Within scalar-relativistic r2SCAN, the Li + Mg system (two neutral atoms in free space) (lowest electronic state found, unrestricted calculation) is found to have a net number of unpaired spins (0.25 Å apart) of 3, a net number of unpaired spins (0.3 Å apart) of 3, a net number of unpaired spins (0.35 Å apart) of 3, a net number of unpaired spins (0.4 Å apart) of 1, a net number of unpaired spins (0.45 Å apart) of 1 and a net number of unpaired spins (0.5 Å apart) of 1.
the Ru + Re system (two neutral atoms in free space) (lowest electronic state found, unrestricted calculation) was studied in scalar-relativistic MP2 (remark: less sure, as one determinant describes the pair poorly; unlike r2SCAN's), where its net number of unpaired spins (1.8 Å apart) equals 1.
Within scalar-relativistic Hartree-Fock, the Na + Rb system (two neutral atoms in free space) (lowest electronic state found, unrestricted calculation) (remark: unlike r2SCAN's) is found to have a net number of unpaired spins (0.3 Å apart) of 2, a net number of unpaired spins (0.35 Å apart) of 2, a net number of unpaired spins (0.4 Å apart) of 2, a net number of unpaired spins (0.45 Å apart) of 2, a net number of unpaired spins (0.5 Å apart) of 2 and a net number of unpaired spins (0.6 Å apart) of 2.
Within scalar-relativistic MP2, the Cl + Co system (two neutral atoms in free space) (lowest electronic state found, unrestricted calculation) (remark: unlike r2SCAN's) is found to have a net number of unpaired spins (0.3 Å apart) of 0.00.
Within scalar-relativistic Hartree-Fock, the Al + Re system (two neutral atoms in free space) (lowest electronic state found, unrestricted calculation) (remark: unlike r2SCAN's) is found to have a net number of unpaired spins (1.1 Å apart) of 2 and a net number of unpaired spins (1.3 Å apart) of 4.
an isolated pair of neutral C and Fe atoms (lowest electronic state found, spin-unrestricted) was studied in scalar-relativistic ωB97M-V (remark: unlike r2SCAN's), where its net number of unpaired spins (0.1 Å apart) equals 0.00, its net number of unpaired spins (0.2 Å apart) equals 0.00, its net number of unpaired spins (0.45 Å apart) equals 0.00, its net number of unpaired spins (0.5 Å apart) equals 0.00 and its net number of unpaired spins (0.9 Å apart) equals 0.00.
the Br + Ba system (two neutral atoms in free space) (lowest electronic state found, unrestricted calculation) was studied in scalar-relativistic ωB97M-V (remark: unlike r2SCAN's), where its net number of unpaired spins (1.4 Å apart) equals 1.
the Kr + Ba system (two neutral atoms in free space) (lowest electronic state found, unrestricted calculation) was studied in scalar-relativistic PBE0 (remark: unlike r2SCAN's), where its net number of unpaired spins (1.3 Å apart) equals 2 and its net number of unpaired spins (1.6 Å apart) equals 0.00.